Calculated properties

* Pb1 Rb4 S12 U3 (space group Im3̄m, #229): r²SCAN shifted to the HSE06 gap + spin-orbit coupling long-wavelength refractive index 3.22, ε_inf 10.4, 589 nm refractive index 2.78, E_onset (direct absorption, α = 1/μm) 0.97 eV, calculated absorption onset relative to the band gap 0.01 eV, E_onset (direct absorption, α = 10/μm) 1.09 eV
* C8H20AuF6N4P (space group C2/m): r²SCAN+rVV10 shifted to the HSE06 gap long-wavelength refractive index 1.61, ε_inf 2.59, 589 nm refractive index 1.63, long-wavelength birefringence 0.147, double refraction for 589 nm light 0.162, Abbe number V_d 38
* Tl2Cu2ThTe4 (space group C2/m): r²SCAN+rVV10 shifted to the HSE06 gap long-wavelength refractive index 3.27, ε_inf 10.7, 589 nm refractive index 4.16, long-wavelength birefringence 0.068, double refraction for 589 nm light 0.244, E_onset (direct absorption, α = 1/μm) 1.53 eV
* La2 N4 Sr1 Th1 (space group Fmm2, #42): r²SCAN shifted to the HSE06 gap long-wavelength refractive index 2.66, ε_inf 7.07, 589 nm refractive index 3.13, long-wavelength birefringence 0.070, double refraction for 589 nm light 0.122, E_onset (direct absorption, α = 1/μm) 1.86 eV